crystal & case & theory & remark & result \\
\hline
interstitial O at the 180° domain wall on (010) in polar orthorhombic (Pca21) HfO2 & tetragonal motif maintained across the boundary, polar layers not offset, defect with charge -2 at (0, 0, 0.5) in the paraelectric parent cell, 53 Å² of boundary per defect & HSE06 on r2SCAN+rVV10 geometries & not checked against measurements; the defect partly reverses its neighbours; the defect changes its form as the wall passes; a layer can be half reversed, so the wall's places are only nominal; the extra O can hold its layer partly reversed; the wall slides freely from some places; uncorrected for its images' field, which can attract the wall & domain-wall binding energy of the defect (positive = bound) 0.154 eV \\
Hf in place of Zr at the 180° domain wall on (100) in polar orthorhombic (Pca21) Hf0.5Zr0.5O2 & with the tetragonal pattern reversed and the polar layers in register, cations ordered in planes that alternate along c, charge 0, defect at (0.5, 0, 0.5) of the non-polar parent's cell, one defect per 51 Å² of wall & HSE06 on r2SCAN+rVV10 geometries & not checked against measurements & domain-wall binding energy of the defect (positive = bound) 0.003 eV; magnitude of the defect energy difference between the two domains 0.003 eV \\
substitutional Y on the Hf site with a paired O vacancy at the 180° domain boundary on the (010) plane in polar Pca2₁ HfO$_2$ & wall conserving the tetragonal pattern and polar-layer registry, q = +1 complex involving a 3-coordinate O site, at (0, 0, 0) and (0.25, -0.25, 0.25) in the paraelectric parent cell, one per 53 Å² of wall & r2SCAN on r2SCAN+rVV10 geometries & not checked against measurements; the wall slides freely from some places; the wall is held partway through a step, so it depends on the defects' spacing; uncorrected for its images' field, which can attract the wall & domain-wall binding energy of the defect (positive = bound) 0.430 eV \\
Sc-for-Al substitution at the (10$\bar{1}$0) 180° domain wall of wurtzite-structure AlN & inversion boundary IDB* with zigzag structure, defect with q = 0, periodic wall area 185 Å² per defect & HSE06 on r2SCAN+rVV10 geometries & not checked against measurements & domain-wall binding energy of the defect (positive = bound) 0.090 eV; magnitude of the defect energy difference between the two domains 0.000 eV \\
Al in place of Hf paired with a vacancy of O at the 180° domain wall on (100) in polar orthorhombic (Pca21) Hf0.5Zr0.5O2 & with the tetragonal pattern reversed and the polar layers in register, cations ordered in planes that alternate along c, charge +1, defect at (0, 0, 0) and (0.25, -0.25, 0.25) of the non-polar parent's cell, 3-fold O site, one defect per 51 Å² of wall & LDA on r2SCAN+rVV10 geometries & not checked against measurements; the defect changes its form as the wall passes; a layer can be half reversed, so the wall's places are only nominal; the wall doesn't stay at some places; the wall slides freely from some places; uncorrected for its images' field, which can attract the wall & domain-wall binding energy of the defect (positive = bound) 0.929 eV \\
Si in place of Hf at the head-to-tail 90° domain wall on (011) in polar orthorhombic (Pca21) HfO2 & a twin that exchanges b and c, by the operation (a,c,b), charge 0, defect at (0.5, 0.5, 0) of the non-polar parent's cell, one defect per 74 Å² of wall & LDA on r2SCAN+rVV10 geometries & not checked against measurements; the wall slides freely from some places & domain-wall binding energy of the defect (positive = bound) 0.709 eV \\
Ga in place of Zn at the 180° domain wall on (11-20) in wurtzite ZnO & the armchair inversion boundary, charge +1, one defect per 116 Å² of wall & r2SCAN on r2SCAN+rVV10 geometries & not checked against measurements; uncorrected for its images' field, which can attract the wall & domain-wall binding energy of the defect (positive = bound) 0.033 eV; magnitude of the defect energy difference between the two domains 0.001 eV \\
Hf substituting for Zr at the 180° domain wall on (100) in ferroelectric orthorhombic (Pca2_1) ZrO$_2$ & tetragonal motif maintained across the boundary, polar layers not offset, defect with charge 0 at (0, 0, 0) in the paraelectric parent cell, 51 Å² of boundary per defect & r2SCAN+rVV10 & not checked against measurements; the fixed cell favours places midway through a step & domain-wall binding energy of the defect (positive = bound) -0.001 eV \\